crystal & space group & theory & remark & calculated band gap [eV] \\
\hline
rock-salt holmium antimonide & - & r²SCAN & 4f levels left out & 0.0 \\
LaGaOSe$_2$ & Pca2$_1$ & HSE06 & - & 2.6 \\
Ba$_3$Mg$_2$Bi$_4$ & C2/m & HSE06 with spin-orbit coupling & - & 0.0 \\
Fe11Ga13O32 & P-1 & r2SCAN+U & - & 0.6 \\
WTeO$_6$ & P2$_1$/c & r2SCAN+rVV10 & - & 2.5 \\
CdAlAsSe & R3m & HSE06 & - & 2.0 \\
Ag$_2$SiP$_2$ & I-42d & DD-RSH-CAM with spin-orbit coupling & - & 0.7 \\
LiSr$_2$Ga$_7$ & C222 & r²SCAN & - & 0.0 \\